Simulation summary

LDA predicts that the (100) surface of PbB2Se4 (I422) (7.4 Å film) has an electron affinity of 4.23 eV.